{"formula": "near-interface As vacancy at Al2O3 on As-terminated In0.5Ga0.5As(001)", "case": "1.1 Å into the In0.5Ga0.5As from interface 1, the upper As-terminated (001) face of In0.5Ga0.5As against Al2O3, at a site bonded to 1 Al + 1 Ga + 1 In", "xc": "TASK", "remark": "one site in one model; one charge is only metastable; not converged with the cell's size; the same calculation in HSE06 missed its lab check", "transition level above valence band of In0.5Ga0.5As (+3/+1) [eV]": -0.18, "transition level above valence band of In0.5Ga0.5As (+2/+1) [eV]": -0.61}